{"formula": "orthorhombic KN2Nb", "sg": "Pbca, #61", "xc": "HSE06 hybrid DFT", "atomic volume [Å³/atom]": 18.2}
{"formula": "hexagonal SiThZn", "sg": "P-6m2, #187", "xc": "DFT (PBEsol)", "atomic volume [Å³/atom]": 20.4}